Computed values

Crystal	Symmetry	System	Method	Remark	Result
MoNi8	I4/mmm, tetragonal	V_{Ni}^{0} center (next to 2 Mo and 10 Ni), 27 atoms per supercell	GAM	-	density of states within about 0.4 eV of the Fermi level 1.295 states/eV per atom
Ba7In3O2	P2/m, monoclinic	Y_{Ba} center (site 3 of 4), 1/14 substitution	DFT-r2SCAN	-	density of states within about 0.4 eV of the Fermi level 0.460 states/eV per atom
Cr5Pt3	Cmmm, orthorhombic	Fe_{Pt} center (next to 8 Cr and 4 Pt), 1/12 substitution	DFT-r2SCAN	doubtful	density of states within about 0.4 eV of the Fermi level 0.595 states/eV per atom; spin polarisation near the Fermi level 10.03 %; net spin moment of the cell 15.06 μB; largest spin moment on one atom 3.034 μB
Ba2Pt5Au5	Pmmm, orthorhombic	-	AM05	-	density of states within about 0.4 eV of the Fermi level 0.483 states/eV per atom
U2Ir2In	P4/mbm, tetragonal	Sn_{In} center, 1/6 substitution	DFT-PBEsol	-	density of states within about 0.4 eV of the Fermi level 2.218 states/eV per atom; spin polarisation near the Fermi level 26.80 %; net spin moment of the cell 6.114 μB; largest spin moment on one atom 0.534 μB
Nb4GaTe6Se2	Imm2, orthorhombic	V_{Se}^{0} center, 26 atoms per supercell	MGGAC	doubtful: the average over energy may be far from the value at the Fermi level itself, and can even change the other way	density of states within about 0.4 eV of the Fermi level 0.381 states/eV per atom
Mo3Co3Al2	R32, rhombohedral	Sn_{Al} center, 1/8 substitution	BEEF-vdW	-	density of states within about 0.4 eV of the Fermi level 0.938 states/eV per atom
Ga5As3Te3	Pmm2, orthorhombic	-	SOGGA	-	density of states within about 0.4 eV of the Fermi level 0.074 states/eV per atom
LaPdGa2Al4	P4/mmm, tetragonal	-	DFT-r2SCAN	-	density of states within about 0.4 eV of the Fermi level 0.221 states/eV per atom
Ti3WAl2C2	P3m1	neutral W-on-Al antisite (next to 6 Al and 6 Ti), 32-atom cell	AM05	-	density of states within about 0.4 eV of the Fermi level 0.497 states/eV per atom
Ca3La3Pd4	C2, monoclinic	Pt_{Pd} center (site 1 of 3), 1/12 substitution	DFT-r2SCAN	-	density of states within about 0.4 eV of the Fermi level 0.722 states/eV per atom
rocksalt PuSe	-	Hf_{Pu} center, 1/16 substitution	vdW-DF2	-	density of states within about 0.4 eV of the Fermi level 2.571 states/eV per atom; spin polarisation near the Fermi level 87.74 %; net spin moment of the cell 84.95 μB; largest spin moment on one atom 5.447 μB
Ca4Ga2N	I41/amd, tetragonal	-	HISS	-	density of states within about 0.4 eV of the Fermi level 0.262 states/eV per atom
FeIrMnGa	F-43m	-	OFR2	-	density of states within about 0.4 eV of the Fermi level 0.741 states/eV per atom; spin polarisation near the Fermi level -32.12 %; largest spin moment on one atom 3.130 μB
Ni8Sn2Sb	Immm, orthorhombic	-	DFT-PBEsol	-	density of states within about 0.4 eV of the Fermi level 0.792 states/eV per atom; shear modulus (Hill average) 60.02 GPa; Young's modulus (Hill average) 161.3 GPa; Poisson's ratio (Hill average) 0.344; longitudinal speed of sound in a polycrystal 5.170 km/s; transverse speed of sound in a polycrystal 2.520 km/s
Pd13Ag3	Amm2, orthorhombic	Li_{Pd} center (site 5 of 7), 1/26 substitution	HSEsol	-	density of states within about 0.4 eV of the Fermi level 0.909 states/eV per atom